PBEsol gives BiGe5La8 [No. 82] a density ρ of 6.92 g/cm3, a decomposition energy (negative if stable) of 4 meV per atom and a DOS at the Fermi level of 0.71 per eV per atom.
r2SCAN predicts that the (100) surface of Ti3ZnN [Pm-3m] (slab: large) has a r²SCAN adsorption energy of H of -0.925 eV.
HSE06 gives ClDyO3Ti [No. 12] a cell volume per atom of 14.9 A^3/atom.
a fit to the RPA's screening (on r2SCAN's bands) predicts that 27R-silicon carbide has an inverse range of the dielectric screening of 1.42 Å⁻¹.
r2SCAN gives the (310) surface of Zr2NbGe2 [P4/mbm] a workfunction of 4.04 eV.
r2SCAN predicts that AlCoRuTi [No. 216] has a ΔH_f of -0.74 eV per atom.
r2SCAN predicts that a (116)-oriented surface of Rh2Si2Zr [No. 139] has a specific surface energy of 1.96 J/m².
r2SCAN gives K2AgP [Cmcm] a shear modulus of 13 GPa and an elastic modulus (E) of 33 GPa.